According to RPBE//rev-vdW-DF2, SiH3SiH2SiH2 adsorbate on delta-Ni2Si(100) indexed with b < a < c, Ni termination, precovered with CO at 5.7 nm⁻² (slab cell with a surface area of 1.05 nm²) (remark: the same calculation in rev-vdW-DF2 missed its lab check on clean surfaces; the layer rearranges into a higher form than its reference, and a lower one may exist) has a reaction energy of formation from gaseous SiH4 and gaseous H2 of -0.13 eV.
According to r2SCAN, an O vacancy near the interface of HfO2/SiO2 on Si(001) (model 2) (2.4 Å into the amorphous SiO2 from interface 3, the second interface of SiO2 with HfO2, at a site bonded to 2 Si, Fermi level at the VBM of Si, against O2 molecules) (remark: one site in one model; not checked against measurements) has a formation energy, charge state +2 of 7.67 eV and a formation energy, charge state 0 of 5.90 eV.
According to r²SCAN+rVV10//rev-vdW-DF2, atomic Al adsorbed on Al/Rh-terminated RhAl(110) precovered with 5.9 Cl per nm² (slab cell with a surface area of 1.01 nm²) (remark: the same calculation in rev-vdW-DF2 missed its lab check on clean surfaces; an adsorbed state may be short-lived) has a ΔE_f (reference: Al(s)) of 0.12 eV and an E_ads − E_ads(clean surface), positive if weaker of 0.68 eV.
At the HISS level, an O vacancy near the interface of orthorhombic HfO2(100) on amorphous Al2O3 (3.9 Å into the amorphous Al2O3 from interface 2, at a site bonded to 3 Al, Fermi level at the VBM of orthorhombic HfO2, against O2 molecules) (remark: one site in one model; a nearby site is lower; a lower state of another sort isn't counted; includes a wider rearrangement of the stack; not converged with the cell's size; a lower structure may be missing; not checked against measurements) shows a formation energy, charge state +2 of -2.73 eV.
According to DD-PBE0, an interstitial O2 molecule in amorphous In-Ga oxide (In:Ga = 1:5) (at a site beside a void where it rests at charge 0 as a triplet O2 molecule, with O bonded to In at 2.55 Å, and O bonded to no metal, Fermi level at the conduction band minimum, against O2 gas) (remark: a learned potential made the glass; not checked against measurements, and a related check on crystals missed; without dispersion; one site in one model) has a formation energy of the defect in the -1 charge state of -0.19 eV and a formation energy of the defect in the -2 charge state of -1.45 eV.
At the r2SCAN level, near-interface V_Si in a SiO2/Si0.75Ge0.25(110) stack (Si0.75Ge0.25 strained to Si) (6.5 Å into Si0.75Ge0.25 from interface 2, site bonded to 2 Ge + 2 Si, E_F at the Si0.75Ge0.25 VBM, against Si) (remark: one site in one model; the defect moves or rebonds away from this site; not checked against measurements) shows a formation energy, charge state -3 of 5.16 eV.
According to r²SCAN+rVV10//rev-vdW-DF2, AlH(CH3) adsorbed on Al-terminated RuAl(100) precovered with 13.0 F per nm² (1.07 nm² cell) (remark: the same calculation in rev-vdW-DF2 missed its lab check on clean surfaces; a bond is so stretched that an adsorbate may be little more than its pieces; the layer rearranges into a higher form than its reference, and a lower one may exist) has a ΔE_form with Al(s) and CH4(g) as reference states of -3.17 eV.
At the DD-PBE0 level, amorphous indium zinc oxide (In:Zn = 1:2 in atomic ratio) with interstitial fluorine (site where it relaxes to a fluoride ion in the -1 charge state, F coordinated to Zn (1.90 Å) and In (2.44 Å), Fermi level at the CBM, relative to ½F2) (remark: a learned potential made the glass; not checked against measurements; one site in one model; includes a lasting rearrangement of the glass) shows a formation energy of the defect in the -1 charge state of -3.19 eV.
According to HSE06, extra O atom at an interstitial site near the amorphous HfO2/amorphous In2O3 interface (3.1 Å into the amorphous HfO2 from interface 1, bonded to 3 Hf at charge 0, bonded to 3 Hf at charge -2, Fermi level at the VBM of amorphous In2O3, against O2 molecules) (remark: one site in one model; not converged with the cell's size; its depth differs with its charge; not checked against measurements) has a formation energy, charge state -1 of 2.04 eV.
At the HISS level, O_i near the SiO2/4H-SiC(1-100) interface (0.0 Å into the 4H-SiC from interface 2, bonded to 1 C + 1 Si at charge +1, bonded to 2 Si at charge -2, Fermi level at the VBM of 4H-SiC, against O2 molecules) (remark: one site in one model; its rebonding leaves an atom further out short of a bond; its depth differs with its charge; not checked against measurements) shows a formation energy, charge state -1 of 2.65 eV.
According to r2SCAN, C_i near the Al2O3/4H-SiC(0001) interface (3.1 Å into the amorphous Al2O3 from interface 1, the Si face, (0001), of 4H-SiC against Al2O3, bonded to 1 Al + 2 O at charge +2, bonded to 4 Al at charge -4, Fermi level at the VBM of 4H-SiC, against graphite) (remark: one site in one model; includes a wider rearrangement of the stack; its depth differs with its charge; not checked against measurements) has a formation energy, charge state -2 of 7.04 eV.
According to RPBE//rev-vdW-DF2, CH3C(CH2)(CH3)NH2 on Co(0001) (remark: the same calculation in rev-vdW-DF2 missed its lab check) has a reaction energy to form it from the gases CH4, NH3 and H2 of 4.15 eV.
According to HISS, interstitial H near the interface of Al2O3 on cation-terminated In0.5Ga0.5As(001) (7.3 Å into the In0.5Ga0.5As from interface 1, the upper cation-terminated (001) face of In0.5Ga0.5As against Al2O3, bonded to 1 As at charge +1, bonded to 1 Ga at charge -1, Fermi level at the VBM of In0.5Ga0.5As, against H2 molecules) (remark: one site in one model; not checked against measurements) has a formation energy, charge state +1 of 0.49 eV, a formation energy, charge state 0 of 1.74 eV and a formation energy, charge state -1 of 2.41 eV.
At the r2SCAN level, an H at an O vacancy site in amorphous In Sn oxide with In and Sn in the atomic ratio 5:1 (averaged over sites, Fermi level at E_C, chemical potentials from ½O2 and ½H2) (remark: a learned potential made the glass; not checked against measurements) shows a formation energy of the defect in the +1 charge state of 2.55 eV.
According to HSE06, Hf on Si's site near the interface of pseudomorphic Si0.75Ge0.25 on Si(001) (2.0 Å into the Si from interface 1, at a site bonded to 4 Si, Fermi level at the VBM of Si0.75Ge0.25, against hcp Hf and Si) (remark: one site in one model; includes a wider rearrangement of the stack; a hybrid's energy for a metal is a doubtful reference; not checked against measurements) has a formation energy, charge state +2 of 3.05 eV.
According to HSE06 (relaxed in HSE06), amorphous indium zinc oxide (In:Zn = 1:3 in atomic ratio) with interstitial chlorine (at a site where it rests at charge -1 as a chloride ion, with Cl bonded to Zn at 2.43 Å, Zn at 2.71 Å, Zn at 2.72 Å, In at 2.79 Å, Fermi level at the conduction band minimum, against ½Cl2) (remark: a learned potential made the glass; not checked against measurements; one site in one model; includes a lasting rearrangement of the glass) has a formation energy of the defect in the -1 charge state of -0.19 eV.
According to RPBE//rev-vdW-DF2, adsorbed CH2C(C)CH2 on Al-terminated Ni2Al3(10-11) (remark: the same calculation in rev-vdW-DF2 missed its lab check) has a reaction energy of formation from gaseous CH4 and gaseous H2 of 4.57 eV.
At the HSE06 level, near-interface Cu_In in an a-HfO2/a-In3GaZn2O8 stack (0.6 Å into the amorphous In3GaZn2O8 from interface 2, at a site bonded to 6 O, Fermi level at the VBM of amorphous In3GaZn2O8, against fcc Cu and tetragonal In) (remark: one site in one model; includes a wider rearrangement of the stack; a hybrid's energy for a metal is a doubtful reference; not checked against measurements) shows a formation energy, charge state +1 of 2.66 eV.
At the HISS level, near-interface V_Al, SiO2 on the polar faces of Al0.25Ga0.75N (0.6 Å into the Al0.25Ga0.75N from interface 1, the metal face, (0001), of Al0.25Ga0.75N against SiO2, at a site bonded to 3 N + 1 O, Fermi level at the VBM of Al0.25Ga0.75N, against fcc Al) (remark: one site in one model; a broken-symmetry spin state; a hybrid's energy for a metal is a doubtful reference; not checked against measurements) shows a formation energy, charge state 0 of 7.84 eV.
According to optB88-vdW//rev-vdW-DF2, CH3CHI adsorbed on Ru(0001) precovered with 4.9 I per nm² (1.02 nm² cell) (remark: the same calculation in rev-vdW-DF2 missed its lab check on clean surfaces) has a reaction energy to form it from the gases CH4, HI and H2 of 1.17 eV and an E_ads − E_ads(clean surface), positive if weaker of -0.83 eV.
According to HSE06, the F-for-O substitution in amorphous In-Zn oxide with 2 In to every 1 Zn (O site originally coordinated by two Zn (1.89, 1.98 Å) and two In (2.15, 2.18 Å), Fermi level at the CBM, relative to ½F2 and ½O2) (remark: a learned potential made the glass; not checked against measurements; one site in one model; includes a lasting rearrangement of the glass) has a formation energy of the defect in the +1 charge state of -1.51 eV.
According to r2SCAN, self-trapped holes (a peroxide at charge +2) in amorphous In-Ga-Zn oxide (In:Ga:Zn = 2:1:2) (on atoms within a few Å of an O site at the top of the valence band, originally bonded to Zn at 1.91 Å, Zn at 1.95 Å, In at 2.04 Å, Zn at 2.22 Å, Fermi level at the conduction band minimum, against the perfect film) (remark: a learned potential made the glass; not checked against measurements, and a related check on crystals missed; one site in one model; the holes would rather be in the valence band) has a formation energy of the defect in the +2 charge state of 2.73 eV.
At the HSE06 level, H interstitial adjacent to the As-terminated GaAs(001)/Al2O3 interface (7.3 Å into the GaAs from interface 2, the lower As-terminated (001) face of GaAs against Al2O3, bonded to 1 As + 1 Ga at charge +1, bonded to 1 Ga at charge -1, Fermi level at the VBM of GaAs, against H2 molecules) (remark: one site in one model; its depth differs with its charge; not checked against measurements) shows a formation energy, charge state -1 of 2.41 eV.
According to RPBE//rev-vdW-DF2, the HCO adsorbate on Mo(110) precovered with ethylcyclopentadienyl at an areal density of 2.3 nm⁻² (slab cell with a surface area of 1.75 nm²) (remark: the same calculation in rev-vdW-DF2 missed its lab check on clean surfaces) has a reaction energy to form it from the gases CH4, H2O and H2 of 1.44 eV.